| compound | symmetry | system | theory | remark | lowest stable charge state [e] |
|---|---|---|---|---|---|
| cubic InP | F4̄3m | copper replacing indium | r²SCAN+rVV10 with HSE06 band edges | this method missed its lab check | -2 |
| zincblende ZnSe | F4̄3m | bismuth replacing selenium | HSE06 | a further charge may be stable; not checked against measurements | -1 |